Computed values

A (111) slab of cubic AlPr₃N (No. 221) (terminated by N over Pr₃Al) was studied in r2SCAN+rVV10, where its work function equals 3.8 eV.
Within r²SCAN, a (010) slab of orthorhombic PdYGe (No. 44) (terminated by 2 Y over PdGe) is found to have a work function of 3.2 eV.
A (101̄) slab of monoclinic ordered NiGe₀.₇₅Si₀.₂₅ (No. 6) (terminated by Ge over Si) was studied in r²SCAN, where its work function equals 5.0 eV.
Within r²SCAN, a (0001) slab of rhombohedral InZr₂N (No. 166) (terminated by In over Zr) is found to have a work function of 4.0 eV.
A (101) slab of tetragonal Cu₃Pd₄Mg (No. 123) (terminated by a half layer of Pd over MgCu, 2 Pd and 2 Cu) was studied in r²SCAN, where its work function equals 4.2 eV.
Within r²SCAN, a (100) slab of cubic Al₂Ni₆Tm₃ (No. 229) (terminated by 4 Ni over Tm) is found to have a work function of 3.8 eV.
A (111) slab of orthorhombic Ru₂SmB₂ (No. 70) (terminated by Sm over B) was studied in r²SCAN, where its work function equals 3.2 eV.
A (101̄1) slab of hexagonal ZnBaGe (No. 194) (terminated by Ba over Zn) was studied in r²SCAN, where its work function equals 2.1 eV.
The (0001) surface of Be (P63/mmc) (ending in Be over Be) was studied in r²SCAN, where its work function equals 5.4 eV. In experiments on it, the work function is 5.1 eV (single crystal, (0001) face, photoelectric).
A (101) slab of tetragonal ZnAg₂Sr₅ (No. 140) (terminated by a half layer of Sr over Sr and Ag) was studied in r²SCAN, where its work function equals 2.5 eV.
Within r²SCAN, the (001) surface of CaPt3P (P4/nmm) (ending in P over 4 Pt) is found to have a work function of 5.4 eV.
Within r²SCAN, a (310) slab of cubic Mn₆Mg₄RbO₁₅ (No. 229) (terminated by Mn (out of Mn₂O₂) over 2 O, O, RbMg₂O, O, 2 O, Mn₂O₂ and O) is found to have a work function of 4.3 eV.
Within r²SCAN, a (110) slab of cubic ScB₁₂ (terminated by a half layer of ScB₂ over 5 B) is found to have a work function of 4.0 eV.
A (010) slab of orthorhombic Sn₂CuBa (No. 63) (terminated by a half layer of Ba over Cu) was studied in r²SCAN, where its work function equals 1.4 eV.
Within r²SCAN, a (001) slab of tetragonal BiAu₂Er₅ (No. 140) (terminated by 2 Er over ErAu₂) is found to have a work function of 3.0 eV.
Within r²SCAN, a (100) slab of orthorhombic MnMg₂SrN₄ (No. 31) (terminated by a half layer of N over SrMnN₂) is found to have a work function of 3.7 eV.